- β-Si3N4 (P63/m), Pt on Si's site, charge -1, spin 1/2, about C1 symmetry, nucleus: N with 2 Si at 1.66 to 1.67 Å and 1 Pt at 1.97 Å, 1.97 Å from the atom with the most spin: HSE06 isotropic ¹⁴N hyperfine coupling a 4.00 MHz, axial ¹⁴N hyperfine coupling b (A∥ = a + 2b) 2.99 MHz, quadrupole coupling eQVzz/h of ¹⁴N -2.04 MHz, field-gradient asymmetry η 0.74, net spin on the atom (in its Voronoi cell) 0.053 electrons, net s spin on the atom (in its PAW sphere) 0.002 electrons